At the r2SCAN level, an O atom (bonded to 1 In, 1 Ga and 1 Zn; 3.40 Å from the defect) at an O vacancy (charge 0; the missing O was bonded to 2 Ga and 1 Zn; nearest metals Zn at 1.6 Å, Ga at 1.8 Å, Ga at 1.8 Å, Zn at 3.2 Å and In at 3.4 Å) in amorphous InGaZnO4 (cooled at 270 K/ps) (remark: such values missed their lab check; a learned potential made the glass) shows a ¹⁷O QCC (C_Q) of -5.15 MHz and a quadrupole asymmetry parameter η of 0.88.